Calculated properties

[LDA] CoSnY(100) slab (space group Pnma, no. 62), 7.2-Å-thick slab: work function φ = 4.6 eV
[GGA-PBEsol] AgIn₅(110) slab (space group P4/mmm, no. 123), 4.6-Å-thick slab: work function φ = 4.2 eV
[r²SCAN] InScZr, (100) film, ~8 Å thick, outermost In replaced by Ga: work function φ = 3.2 eV
[r2SCAN+SOC] Rh5Sn (space group Cmmm), (010) surface, 5.8 Å film: work function φ = 4.8 eV
[MS0] Cr₄Mo(100) slab (space group I4/m, no. 87), 9.7-Å-thick slab: work function φ = 4.3 eV
[LDA] SeTeZr, sheet: work function φ = 5.1 eV
[r²SCAN] AuScY₂(010) slab (space group Imm2, no. 44), 5.1-Å-thick slab: work function φ = 3.3 eV
[LDA] AsLaNiRhSn(100) slab (space group P4/nmm, no. 129), 6.4-Å-thick slab (remark: doubtful: the cell's symmetry or starting geometry may have kept it from a lower structure): work function φ = 4.1 eV
[HSE12s] ScTiIr (space group Pnma), (100) surface, 9.7 Å film: work function φ = 2.9 eV
[r²SCAN] AuCuSn₂(112̄0) slab (space group R3̄, no. 148), 7.3-Å-thick slab: work function φ = 4.4 eV
[vdW-DF-C09] AlCu₃(101̄0) slab (space group P6₃/mmc, no. 194), 8.9-Å-thick slab (remark: doubtful): work function φ = 4.4 eV
[HSE06] AuHfTa(100) slab (space group P4/nmm, no. 129), 6.9-Å-thick slab: work function φ = 3.7 eV
[BLYP] Au5Al, (10-10) film, about 13 Å thick ({11-20} on the underlying hexagonal axes) (remark: doubtful): work function φ = 4.7 eV
[r²SCAN] Ni₅Sc₄Sr(110) slab (space group P4/mmm, no. 123), 9.0-Å-thick slab: work function φ = 3.1 eV
[r²SCAN] CaNiO₃(100) slab (space group I4/mcm, no. 140), 7.6-Å-thick slab: work function φ = 6.0 eV
[GGA-PBEsol] C₂MoTi(101̄0) slab (space group R3̄m, no. 166), 4.4-Å-thick slab: work function φ = 4.4 eV